Computed values

crystal	symmetry	system	functional	surface energy averaged over both terminations [J/m²]	mean surface stress (fxx + fyy)/2 (tension positive) [N/m]
Ca6Ag3Ge5	Cm	(001) surface, ending in Ca over Ag and Ge and, on the other side, ending in CaGe over CaGe, CaGe, CaGe and Ca	DFT-r2SCAN	0.83	1.0
hexagonal CaAgBi(0001) surface	P6_3mc	Ag-terminated, with Bi beneath and, on the other side, Ca-terminated, with Bi beneath	r2SCAN+rVV10	0.99	-0.1
Ba3BiO6	P21/c	(001) surface, ending in O over BaBi and, on the other side, ending in O over O and 2 Ba	DFT-r2SCAN	0.28	0.1
tetragonal HfZr2Si2(110) surface	P4/mbm	terminated by half a plane of Si, with Zr beneath and, on the other side, terminated by half a plane of Si, with Zr2Si2 beneath	DFT-r2SCAN	2.26	1.9